With PBEsol, we obtain for GaAl2N3 (space group P3m1) (P3m1 chemical order, 33% hetero-pairs) a ρ of 4.258 g/cc, an average nearest-neighbor distance of 1.904 angstrom, a lattice constant a of 3.136 angstrom and a lattice parameter c of 15.18 angstrom.

With LAK, we obtain for TaCrN2 (space group P-6) (remark: doubtful: it includes the strain energy of another functional's geometry) a formation enthalpy of -0.67 eV per atom.